Simulation summary

formula & case & theory & remark & energy of molecular adsorption, with negative values meaning bound [eV] \\
\hline
Ru(0001) surface covered by a quarter monolayer of oxygen on hcp sites in a (2×2) pattern & HfCl4 adsorbed on a full inhibitor layer of aniline (bound by aniline → C6H6N* + ½ H2; 4.0 per nm²), 1.76 nm² of surface per supercell & optB88-vdW//r2SCAN+rVV10 & not checked against measurements & -0.50 \\
OH-terminated monoclinic HfO₂(-111) (2.3 terminal and 2.3 bridging OH nm⁻²) & tetrakis(dimethylamido)hafnium adsorbed on a full inhibitor layer of aniline (bound by aniline + OH* → C6H6N* + H2O; 4.6 per nm²), less one molecule per cell,, 1.31 nm² of surface per supercell & rev-vdW-DF2//r2SCAN+rVV10 & not checked against measurements & -0.61 \\
bare W(110) slab & pentakis(dimethylamido)tantalum adsorbed on a full inhibitor layer of aniline (bound by aniline → C6H6N* + ½ H2; 2.7 per nm²), less one molecule per cell,, 1.48 nm² of surface per supercell & optB88-vdW//r2SCAN+rVV10 & not checked against measurements & -1.24 \\
amorphous SiO₂ with 4.1×10¹⁴ OH/cm² & bis(ethylcyclopentadienyl)ruthenium adsorbed on a full inhibitor layer of phenylphosphonic acid (bound by PhPO3H2 + OH* → PC6H6O3* + H2O; 3.4 per nm²), 1.45 nm² of surface per supercell & r2SCAN+rVV10 & not checked against measurements; one patch of a glass that a learned potential made; the slab has a lower form & -0.68 \\
bare Cu(111) & (cyclopentadienyl)tris(dimethylamido)hafnium adsorbed on a full inhibitor layer of (dimethylamino)dimethyl(octyl)silane (bound by SiMe2(nOct)(NMe2) → SiC12H28N* + ½ H2; 1.3 per nm²), 1.48 nm² cell & rev-vdW-DF2//r2SCAN+rVV10 & not checked against measurements & -0.68 \\
pristine TiN(100) & Mo(CO)6 adsorbed on a full inhibitor layer of octylphosphonic acid (bound by OctPO3H2 → PC8H18O3* + ½ H2; 5.0 per nm²), less one molecule per cell,, 1.78 nm² of surface per supercell & optB88-vdW//r2SCAN+rVV10 & not checked against measurements & -0.70 \\
amorphous Si₃N₄ surface with 4.3 NH₂ nm⁻² and 4.3 NH nm⁻² & Mo(C6H6)2 adsorbed on a full inhibitor layer of acetylacetone (enol) (bound by Hacac + NH2* → C5H7O2* + NH3; 3.4 per nm²), 1.16 nm² of surface per supercell & optB88-vdW//r2SCAN+rVV10 & not checked against measurements; a structure isn't fully relaxed; one patch of a glass that a learned potential made; the slab has a lower form & -0.77 \\
bare Co(0001) slab & tricarbonyl(trimethylenemethane)ruthenium adsorbed on a full inhibitor layer of butanal (bound by butanal → C4H7O* + ½ H2; 6.1 per nm²), less one molecule per cell,, 1.47 nm² of surface per supercell & r2SCAN+rVV10 & not checked against measurements; the reference layer relaxed to a lower form & -0.38 \\